Simulation summary

Compound & Symmetry & System & Theory & Result \\
\hline
SnSi$_4$Ge$_5$ & R3m & uniaxial strain ∥ [0001]: +1.6%, transverse dimensions constant & GGA-PBE & D(E) averaged from about 0.2 eV below to about 0.2 eV above E$_F$ 0.074 states/eV per atom \\
Mg$_{18}$FeCo$_4$Ni$_3$ & Cm & - & GGA-PBE & highest spin moment of any atom 2.420 μB \\